Computed values

## Ru (0001), bare, reaction Ru(C6H6)(chd) → C12H13Ru* + H* (by C-H scission; Ru(C6H6)(chd) = (benzene)(1,3-cyclohexadiene)ruthenium) at a full inhibitor layer of acetylacetone (enol) (bound by Hacac → C5H7O2* + ½ H2; 2.5 per nm²), less one molecule per cell,, 1.57 nm² of surface per supercell
optB88-vdW//r2SCAN+rVV10 results
remark: not checked against measurements; a spectator ligand has slipped on or left its metal; its electronic state is in doubt
reaction energy from the separated reactants to the adsorbed products: -0.53 eV

## amorphous SiO₂ with 4.1×10¹⁴ OH/cm², MoO2Cl2 adsorbed on a full inhibitor layer of (3-aminopropyl)triethoxysilane (bound by APTES + H* → SiC7H18NO2* + C2H6O; 1.4 per nm²), less one molecule per cell,, 1.45 nm² supercell, gas pressure 10 Pa
transition-state theory on rev-vdW-DF2//r2SCAN+rVV10 results
remark: not checked against measurements; one patch of a glass that a learned potential made; the slab has a lower form; with estimated vibrations
common logarithm of the fraction of sites occupied by the intact molecule at equilibrium at 400 °C, disregarding reactions: -7.3

## gaseous RhBr⁺, quartet, cation of: rhodium monobromide
ωB97X-D3(BJ) results
Rh Hirshfeld charge: 0.84 e
Br Hirshfeld charge: 0.16 e
integrated spin density on the Rh atom (Hirshfeld partitioning): 2.30
integrated spin density on the Br atom (Hirshfeld partitioning): 0.70

## amorphous HfO2 on amorphous InGa3Zn2O8, O atom (bonded to 1 H at 0.97 Å, 1 Ga at 1.84 Å and 1 In at 2.19 Å; bonded to the added H; 2.3 Å into the amorphous InGa3Zn2O8 from the interface) at C on O's site with added H (charge +4; spin moment 1 μB; 1.0 Å into the amorphous InGa3Zn2O8 from the interface) in a stack
HSE06 ΔSCF results
remark: atoms' shifts narrowly missed their lab check; one small model of the interface; the mean of any spin-split line; includes a wider rearrangement of the stack; atoms move off their sites; a lower structure may be missing
O 1s chemical shift from the average binding energy in the bulk-like region of the amorphous InGa₃Zn₂O₈ in the absence of the defect: 2.30 eV

## Sn at the Cu(111)/TaN(0001) coincidence interface with Ta-terminated WC-type TaN, Γ = 1/0.66 atoms/nm², 4:3 interface supercell, twisted by 30°, TaN lattice strained -0.6% and -0.6%
r²SCAN results
remark: not checked against measurements; an idealized interface, with no sites tried inside the TaN; the host has moments that may be an artifact; the conductor would break within itself first
E_seg^FS, solute from a bulk substitutional site in Cu to the Cu fracture surface (negative = binding): -1.51 eV

## melt-quenched amorphous InGaZnO₄ (quench rate 270 K/ps), O atom (bonded to 1 In, 1 Ga and 2 Zn; to 1 In, 1 Ga and 1 Zn without the defect; 2.94 Å from the defect) at interstitial H (charge -1; as H on metal; nearest metals Ga at 1.6 Å, Ga at 2.2 Å, In at 2.2 Å, Ga at 2.8 Å and Zn at 3.0 Å)
r²SCAN results
remark: not checked against measurements; a learned potential made the glass; usually not the lowest form at this charge; without the cell's charged background, about 0.2 eV higher per unit of positive charge; with the core hole its sign may differ
O 1s BE shift (initial state only) vs. mean O BE of the defect-free film: 0.09 eV
defect-induced initial-state shift in the O 1s binding energy of the same atom: 0.17 eV

## transition state of the gas-phase silylation ScCp2Cl + SiH4 → Sc(SiH3)Cp2 + HCl, reaction path with 2S+1 = 1
ωB97X-D3(BJ) results
r_Sc–Cl (breaking bond): 2.75 Å
Sc-Cl Mayer bond order (breaking bond): 0.40
r_H–Si (breaking bond): 2.27 Å
H-Si Mayer bond order (breaking bond): 0.09
forming Sc–Si bond length: 2.74 Å
MBO(Sc···Si) for the bond being formed: 0.79

## α-As₂Se₃, As-site Al, 4e position, CN = 3 (Se), average neighbour distance 2.42 Å
r2SCAN+rVV10 results
aluminum Bader net charge at a total defect charge of 0: 2.21 e
aluminum Bader net charge at a total defect charge of -2: 2.19 e